PBEsol gives SrZrGe₂O₇ in #5 a formation energy per atom of -2.51 eV per atom.
MS2 predicts that ZnCN2 in I-42d (remark: doubtful: it includes the strain energy of another functional's geometry) has a formation energy per atom of 0.04 eV per atom.